{"formula": "orthorhombic BeZnI4", "sg": "I222", "case": "Cu incorporated on the Zn sublattice (CuZn), 1 of 8 replaced", "xc": "rVV10", "cell spin magnetic moment [μB]": 1, "largest single-site spin moment (m_max) [μB]": 0.286}